DFT results

[HSE06 with spin-orbit coupling] NaMgHgSbTe (P3m1): SOC-included electronic gap at the HSE06 level = 0.00 eV, E_inv (HSE06, negative for inverted bands) = -0.09 eV
[HSE06 with spin-orbit coupling] BiTlCd4As4 (P2/m): SOC-included electronic gap at the HSE06 level = 0.00 eV, E_inv (HSE06, negative for inverted bands) = -0.59 eV
[HSE06 with spin-orbit coupling, spins along c] FeHg2AgTe4 (I-42m), spins: c: SOC-included electronic gap at the HSE06 level = 0.59 eV
[HSE06 with spin-orbit coupling] BiPb2TlSe4 (P4/mmm): SOC-included electronic gap at the HSE06 level = 0.00 eV
[HSE06 with spin-orbit coupling] LiGa4PbAs3 (P-43m): SOC-included electronic gap at the HSE06 level = 0.00 eV, E_inv (HSE06, negative for inverted bands) = -0.61 eV
[HSE06 with spin-orbit coupling] Bi2Zn3LaSb (R3m): SOC-included electronic gap at the HSE06 level = 0.00 eV
[HSE06 with spin-orbit coupling] ZnSnSb2 (F-43m): SOC-included electronic gap at the HSE06 level = 0.00 eV, E_inv (HSE06, negative for inverted bands) = -0.39 eV